Al(N(CH3)2)3 adsorbed on Al-terminated θ-CuAl2(001) precovered with 2.2 dmap per nm², 1.83 nm² cell, dmap: 1-dimethylamino-2-propoxide
functional: optB88-vdW//rev-vdW-DF2
remark: the same calculation in rev-vdW-DF2 missed its lab check on clean surfaces; the layer rearranges into a higher form than its reference, and a lower one may exist
adsorption energy (negative if bound): -1.35 eV
change in adsorption energy from the clean surface (positive if weaker): 1.44 eV

SiH<sub>3</sub>N(CH<sub>3</sub>)<sub>2</sub> adsorbate on Si-terminated Mo<sub>3</sub>Si(110) bearing 8.9 Cl atoms nm⁻², 1.35 nm² cell
functional: RPBE//rev-vdW-DF2
remark: the same calculation in rev-vdW-DF2 missed its lab check on clean surfaces
adsorption energy (negative if bound): 0.11 eV